{"formula": "ordered Tl2S0.5Te0.25Se0.25", "sg": "P-1", "xc": "r2SCAN-L", "remark": "doubtful: it includes the strain energy of another functional's geometry", "energy of mixing from Tl4SSe and Tl4STe in the C2/m structure [meV/atom]": 1.824}